TiFe2Co2Au (space group #44), -1% biaxial strain in the (001) plane
functional: DFT (r2SCAN)
remark: doubtful
cell length a: 4.764 angstrom
lattice parameter b: 4.774 angstrom
lattice parameter c: 6.814 angstrom
density: 10.17 g/cm³
mean nearest-neighbour (NN) spacing: 2.510 angstrom
shortest Fe nearest-neighbour distance: 2.377 angstrom

Mg2AgInSe4 (space group #121)
functional: DFT (r2SCAN)
cell length a: 6.076 angstrom
lattice parameter c: 11.77 angstrom
density: 4.488 g/cm³
mean nearest-neighbour (NN) spacing: 2.591 angstrom
shortest Ag nearest-neighbour distance: 2.666 angstrom
first-shell Ag bond distance (max.): 2.666 angstrom

ZrAgGa2 (space group #123), +1.5% biaxial strain in the (001) plane
functional: DFT (r2SCAN)
cell length a: 4.276 angstrom
lattice parameter c: 3.892 angstrom
density: 7.900 g/cm³
mean nearest-neighbour (NN) spacing: 2.891 angstrom
shortest Ag nearest-neighbour distance: 2.891 angstrom
first-shell Ag bond distance (max.): 3.023 angstrom

ZrMoS2SeTe (space group #1)
functional: r2SCAN+D3(BJ)
cell length a: 3.470 angstrom
lattice parameter b: 6.072 angstrom
lattice parameter c: 6.633 angstrom
density: 5.718 g/cm³
mean nearest-neighbour (NN) spacing: 2.523 angstrom
average distance between Mo and its 6 nearest neighbours: 2.561 angstrom